DFT results

Within DFT (r2SCAN), Pd_Cu in Al7Ca3Cu2 (C2/m, No. 12) (1 out of 6) is found to have a density of states within about 0.4 eV of the Fermi level of 0.370 states/eV per atom.
Within r2SCAN+rVV10, the (110) face of Ge2PtTi (Pmc21, No. 26) (slab thickness = 8.9 Å) is found to have a density of states within about 0.2 eV of the Fermi level of 0.544 states/eV per atom.
Ir2La2NiRu (C2/m, No. 12) was studied in N12, where its volume equals 18.0 Å³/atom.
Pd4Cd4Ag (Imm2) was studied in MS-PBEl (remark: doubtful: it includes the strain energy of another functional's geometry), where its energy of formation equals -0.26 eV/atom.
Within hybrid DFT (HSE06), neutral V_Pd in PdSe3Sn (C2/m, No. 12) (30-site supercell, all Δμ = 0 relative to the elemental phases) (remark: doubtful: it includes the strain energy of another functional's geometry) is found to have a defect formation energy of 2.73 eV.
Within hybrid DFT (HSE06), the (100) surface of NiCu3 (I4/mmm) (3.6 Å film) is found to have a density of states within about 0.2 eV of the Fermi level of 0.384 states/eV per atom.
Cl_N in Ba3FeN3 (P63/m, No. 176) (1 out of 12) was studied in DFT (r2SCAN) (remark: doubtful: it includes the strain energy of another functional's geometry), where its substitution energy equals -1.07 eV.
Within r2SCAN+SOC, neutral Hf_i in Hf5MoSi4 (P4/m, No. 83) (30 atoms per supercell) is found to have a density of states within about 0.4 eV of the Fermi level of 0.471 states/eV per atom.
Within hybrid DFT (HSE06), neutral V_Cl in double perovskite Cl6Cs2NaSb (40 atoms per supercell) is found to have a mean outward shift of the defect site's first shell of neighbours of -0.152 Å and a largest shift of a host atom of 0.409 Å.
Within rSCAN, neutral V_Cd (site 4 of 4) in Cd2MgS3 (Cm, No. 8) (36 atoms per supercell) is found to have a net spin moment of the cell of 2 μB and a largest spin moment on one atom of 0.234 μB.
Within DFT (r2SCAN), neutral Ga_Rh in GaRhY (Pnma, No. 62) (24 atoms per supercell) is found to have a mean outward shift of the defect site's first shell of neighbours of 0.040 Å and a largest shift of a host atom of 0.175 Å.
The (100) face of BaCo2Ge2 (I4/mmm, No. 139) (slab thickness = 4.0 Å) was studied in DFT (PBEsol) (remark: doubtful), where its spin polarisation near the Fermi level equals -41.86 %.
Within DFT (r2SCAN), As substituting for Si in LaGa2Si2 (P-3m1) (1 in 18) is found to have a lattice constant a of 4.308 Å, a lattice constant c of 6.808 Å, a mean distance from the doped site to its 4 nearest neighbours of 2.631 Å and a change in volume per atom of 0.394 %.
Within OFR2, CCrNNb (P4/mmm, No. 123) is found to have a density of states within about 0.4 eV of the Fermi level of 0.358 states/eV per atom and a largest spin moment on one atom of 2.550 μB.
The (110) face of Ge2NbSi4W2 (I4mm, No. 107) (slab thickness = 6.9 Å) was studied in DFT (PBEsol), where its density of states within about 0.2 eV of the Fermi level equals 0.694 states/eV per atom.
AlNiS7Y3 (P63, No. 173) was studied in DFT (r2SCAN), where its largest spin moment on one atom equals 1.359 μB.
Within DFT (r2SCAN), La3PdGe3 (Imm2) is found to have a lattice constant a of 4.282 Å, a lattice constant b of 4.414 Å, a lattice constant c of 18.95 Å, a density of 6.873 g/cm³, a mean distance to the nearest neighbour of 2.808 Å and a shortest distance between two atoms of 2.435 Å.
Within DFT (PBEsol), neutral Au_Pd in AuPd2 (I4/mmm, No. 139) (27 atoms per supercell) is found to have a density of states within about 0.4 eV of the Fermi level of 1.157 states/eV per atom.
Within hybrid DFT (HSE06), the (100) face of Cd3S3Se2Zn2 (Imm2, No. 44) (slab thickness = 8.1 Å) is found to have a calculated band gap of 2.50 eV.
Fr2I5Na3 (C2/m, No. 12) was studied in DFT (r2SCAN), where its elastic Debye temperature equals 108.5 K.
Sr2GaAl7 (P-4m2) was studied in DFT (r2SCAN), where its lattice constant a equals 4.453 Å and its lattice constant c equals 11.14 Å.
Within DFT (r2SCAN), the (001) surface of CrB-type YSi (Cmcm) (22.8 Å film) is found to have a density of states within about 0.2 eV of the Fermi level of 0.514 states/eV per atom.
Neutral V_Zn in Mg8SrZn4 (C2/m, No. 12) (26-site supercell, all Δμ = 0 relative to the elemental phases) was studied in mBEEF (remark: doubtful: it includes the strain energy of another functional's geometry), where its defect formation energy equals 1.23 eV.
The (100) face of K3NiO2 (P42/mnm, No. 136) (slab thickness = 12.0 Å) was studied in r2SCAN+rVV10, where its density of states within about 0.2 eV of the Fermi level equals 0.358 states/eV per atom, its spin polarisation near the Fermi level equals -98.48 % and its largest spin moment on one atom equals 0.904 μB.
Ag9Cu (Pmmm, No. 47) was studied in DFT (PBEsol) (remark: without LO-TO splitting), where its top optical phonon equals 182 cm-1.
Within DFT (PBEsol), As3Fe2Zr4 (Amm2, No. 38) is found to have an energy of formation of -0.83 eV/atom.
Within DFT (r2SCAN), Br_Se (site 3 of 4) in CsSe8Ti5 (C2/m, No. 12) (1 out of 16) is found to have a substitution energy of 0.11 eV.
The (110) face of CuMo (P4/mmm, No. 123) (slab thickness = 9.0 Å) was studied in DFT (PBEsol), where its work function equals 4.43 eV.
Within DFT (PBEsol), O_N (site 5 of 6) in Mo7N8Ta (Cm, No. 8) (1 out of 16) is found to have a density of states within about 0.4 eV of the Fermi level of 0.401 states/eV per atom.
Within DFT (PBEsol), the (110) surface of TiV5 (C2/m) (10.9 Å film) is found to have a surface energy of 2.67 J/m2.
Within DFT (PBEsol), the (11-20) surface of RhCo5Ni (R3m) (5.0 Å film) is found to have a surface energy of 2.70 J/m2.
The (100) face of GaMnNi2 (I4/mmm, No. 139) (slab thickness = 3.7 Å) was studied in DFT (PBEsol), where its surface energy equals 2.03 J/m2.